formula	space group	case	theory	remark	result
tetragonal YScRuAg intermetallic	P4mm	(110) face, 4.7 Å thick	PBEsol	-	density of states within about 0.2 eV of the Fermi level 0.687 states/eV per atom
Sc4AgZn5	P4/mmm	(110) surface, 9.3 Å film	r²SCAN	-	work function 3.9 eV
tetragonal CrIr$_4$ intermetallic	I4/m	(001) face, 3.8 Å thick	r²SCAN+rVV10	doubtful	net moment 0.2 μB per atom
BaB2PbO6	R-3	-	HSE06	-	theoretical widest gap near the Fermi level 3.696 eV; theoretical gap between filled and empty levels 3.696 eV
tetragonal MgZr$_2$Ir$_3$ intermetallic	P4/mmm	(101) face, 12.4 Å thick	PBEsol	-	surface energy 2.4 J/m²
monoclinic wolframite ScNbO$_4$	-	(110) face, 7.3 Å thick	r²SCAN	-	ionization potential 7.0 eV
orthorhombic Sc$_2$SiGeO$_7$	Imma	-	SevenNet-l3i5 (machine-learned potential)	-	shear modulus (Hill average) 122.6 GPa; Young's modulus (Hill average) 311.7 GPa; highest zone-centre vibration of the computed cell 816.9 cm⁻¹; Poisson's ratio (Hill average) 0.272; longitudinal speed of sound in a polycrystal 9.209 km/s; transverse speed of sound in a polycrystal 5.157 km/s
tetragonal ordered Hf$_{0.25}$Ti$_{0.75}$Zn	P4/mmm	neutral Hf-on-Ti antisite (site 1 of 2), periodic cell with 32 atoms	r²SCAN	-	mean outward shift of the defect site's first shell of neighbours 0.071 Å; largest shift of a host atom 0.075 Å
tetragonal zirconium niobium nitride ZrNbN	P4/nmm	(100) face, 8.2 Å thick	r²SCAN+rVV10	-	density of states within about 0.2 eV of the Fermi level 0.656 states/eV per atom
tetragonal Co$_2$NiAl intermetallic	I$\bar{4}$m2	(100) face, 3.6 Å thick	mBEEF	-	density of states within about 0.2 eV of the Fermi level 0.819 states/eV per atom; spin polarisation near the Fermi level -38.05 %; largest spin moment on one atom 1.823 μB
Zn2GeTe4	I-42m	(101) surface, 16.0 Å film	r²SCAN	-	ionization potential 5.4 eV
orthorhombic manganese gallium germanide Mn$_8$Ga$_3$Ge	Amm2	-	HSE06	-	net moment 2.6 μB per atom